## In dangling bond (back-bonded to two As and one O) near the HfO₂/In-terminated InAs(001) interface, 0.3 Å into the InAs from interface 1, the upper cation-terminated (001) face of InAs against HfO2, total charge 0, reaction: In• + NH3 → In-NH2 + H
HISS results
remark: one path at one site in one model; the released atom ends up bonded, not free; not checked against measurements
apparent reaction barrier measured from the isolated neutral dangling bond and gaseous NH₃: 2.03 eV
energy of the final state with respect to the neutral dangling bond plus free NH₃: 1.05 eV